Computed values

clean (110) surface of molybdenum, surface Mo atom (bonded to 10 Mo, and to Cl of the adsorbate; level with the adsorbate-free surface's top heavy atom; one of 8 alike) beside reacted WCl5 (split into ClW (on Mo) and 4 × Cl (on Mo)), adsorbed at an areal density of 0.89/nm² | r²SCAN+rVV10 (remark: other products may be lower) | smallest bonded Mo–Mo distance: 2.62 Å | longest Mo–Mo bond: 3.16 Å | molybdenum–chlorine bond distance to the adsorbate: 2.47 Å